{"compound": "Ru5Si", "space_group": "P2/m", "method": "AM05", "average DOS within approximately ±0.4 eV of the Fermi level [states/eV per atom]": 1.043}
{"compound": "ScAgAl", "space_group": "Amm2", "method": "r²SCAN", "average DOS within approximately ±0.4 eV of the Fermi level [states/eV per atom]": 0.628, "highest zone-center phonon frequency of the computed cell [cm-1]": 306.0}
{"compound": "L12 PtAu3", "method": "GGA-PBEsol", "average DOS within approximately ±0.4 eV of the Fermi level [states/eV per atom]": 0.481, "highest zone-center phonon frequency of the computed cell [cm-1]": 169.2}
{"compound": "ordered AlTe0.5Se0.5", "space_group": "C2, #5", "method": "AM05", "average DOS within approximately ±0.4 eV of the Fermi level [states/eV per atom]": 0.401}
{"compound": "Ti2SnAsTe2", "space_group": "P-4m2, #115", "method": "LDA", "average DOS within approximately ±0.4 eV of the Fermi level [states/eV per atom]": 0.626}
{"compound": "SnSi11", "space_group": "P3m1", "system": "on the lattice of GeSi11", "method": "r²SCAN", "average DOS within approximately ±0.4 eV of the Fermi level [states/eV per atom]": 0.080}
{"compound": "PtAu4", "space_group": "I4/m", "method": "GGA-PBEsol", "remark": "doubtful", "average DOS within approximately ±0.4 eV of the Fermi level [states/eV per atom]": 0.377}
{"compound": "HfCoV2Ge2", "space_group": "I4mm, #107", "method": "r²SCAN", "average DOS within approximately ±0.4 eV of the Fermi level [states/eV per atom]": 0.832, "highest zone-center phonon frequency of the computed cell [cm-1]": 310.8}
{"compound": "Nb5V3Au4", "space_group": "P1, #1", "method": "r2SCAN+D3(BJ)-ATM+SOC", "average DOS within approximately ±0.4 eV of the Fermi level [states/eV per atom]": 0.897}
{"compound": "Ga6N2P3As", "space_group": "P3m1, #156", "system": "+3% biaxial strain in the (0001) plane", "method": "PBEsol+D3(BJ)", "average DOS within approximately ±0.4 eV of the Fermi level [states/eV per atom]": 0.060, "energy difference ΔE with respect to the unstrained lattice [meV per atom]": 18.49, "avg. in-plane stress (+ = tension) [GPa]": 5.532}
{"compound": "La6InAgZn4", "space_group": "I4/mmm", "system": "+1.2% uniaxial strain along [001]", "method": "HSE", "average DOS within approximately ±0.4 eV of the Fermi level [states/eV per atom]": 0.809}
{"compound": "Rh2Co4AlGa5", "space_group": "I4/mmm", "method": "vdW-DF2", "average DOS within approximately ±0.4 eV of the Fermi level [states/eV per atom]": 0.467, "spin polarization near the Fermi level [%]": 13.33, "largest atomic spin magnetic moment [μ_B]": 0.284}